When the (110) facet of TiTaN (Pnma) (terminated by Ta over TiN) is calculated with r2SCAN, the surface energy per unit area is 2.63 J/m². We ran r2SCAN on the (120) facet of wurtzite-stannite Cu2CdGeS4 (Pmn21) (terminated by Ge over CuS) and found that its surface energy per unit area is 0.49 J/m². We ran r2SCAN+rVV10 on the (10-11) facet of SrMg2Sb2 (P-3m1) (terminated by Mg over Sb) and found that its surface energy per unit area is 0.55 J/m². When the (001) facet of KCu2(SO4)2(OH)2 (C2/m) (terminated by a half layer of KO2 over S) is calculated with r2SCAN, the surface energy per unit area is 0.14 J/m². When the (110) facet of Zr6ZnSn (Pm-3) (terminated by a half layer of ZnSn over 2 Zr) is calculated with r2SCAN, the surface energy per unit area is 1.78 J/m². We ran r2SCAN on the (10-110) surface of Be2(BO3)F (R-3c) (ending in half a plane of F over O) and found that its surface energy per unit area is 1.01 J/m². We ran r2SCAN on the (110) facet of Sc6In2O (Fm-3m) (terminated by a half layer of Sc over Sc2In2O) and found that its surface energy per unit area is 1.33 J/m². When the (010) facet of CaMg2Ga2N4 (Cm) (terminated by CaMg2Ga2N4 over CaMg2Ga2N4) is calculated with r2SCAN, the surface energy per unit area is 1.72 J/m². We ran r2SCAN+rVV10 on the (110) facet of zinc-blende AlSb (terminated by AlSb over AlSb) and found that its surface energy per unit area is 0.76 J/m². We ran r2SCAN+rVV10 on the (210) surface of K3AuO (Pm-3m) (ending in half a plane of KAu over K2O) and found that its surface energy per unit area is 0.43 J/m². When the (010) surface of Ag3F8 (P21/c) (ending in F over Ag and F) is calculated with r2SCAN, the surface energy per unit area is 0.39 J/m². When the (110) surface of chalcopyrite CuGaSe2 (I-42d) (ending in CuGaSe2 over CuGaSe2) is calculated with r2SCAN, the surface energy per unit area is 0.42 J/m². We ran r2SCAN+rVV10 on the (010) facet of Hg3CdSe4 (Pmn21) (terminated by HgCdSe2 over Hg2Se2) and found that its surface energy per unit area is 0.33 J/m². We ran r2SCAN+rVV10 on the (10-1) facet of Ca5SnTe6 (C2/m) (terminated by Ca5SnTe6 over Ca5SnTe6) and found that its surface energy per unit area is 0.44 J/m². We ran r2SCAN on the (11-2) facet of La11V4O26 (P-1) (terminated by O (out of 6 O) over 5 O (out of 6 O) and 2 O) and found that its surface energy per unit area is 0.72 J/m². When the (001) facet of CsAlBr4 (Pnma) (terminated by Br over Br and CsBr2) is calculated with r2SCAN+rVV10, the surface energy per unit area is 0.12 J/m². When the (001) facet of Sc7C5 (C2/m) (terminated by a half layer of C over Sc) is calculated with r2SCAN, the surface energy per unit area is 1.51 J/m². When the (120) facet of Li2CdSiS4 (Pmn21) (terminated by Li over S, Cd, a half layer of S and S) is calculated with r2SCAN, the surface energy per unit area is 0.33 J/m². We ran r2SCAN+rVV10 on the (20-1) facet of Sb2Se3 (C2/m) (terminated by SbSe over Se and Sb) and found that its surface energy per unit area is 0.37 J/m². We ran r2SCAN on the (111) facet of ScRh2Al (Fm-3m) (terminated by a half layer of Sc over Rh) and found that its surface energy per unit area is 2.31 J/m². We ran r2SCAN+rVV10 on the (0001) facet of Sc2BiSb (P63/mmc) (terminated by a half layer of Bi over Sc) and found that its surface energy per unit area is 1.48 J/m². We ran r2SCAN on the (100) facet of SrMgF4 (Cmc21) (terminated by SrMgF4 over SrMgF4) and found that its surface energy per unit area is 0.75 J/m². We ran r2SCAN on the (001) facet of CaAs2 (P21/m) (terminated by As over Ca) and found that its surface energy per unit area is 0.69 J/m². We ran r2SCAN+rVV10 on the (010) surface of Sr4Te3S (P2/c) (ending in Sr2TeS over 2 Sr) and found that its surface energy per unit area is 0.81 J/m².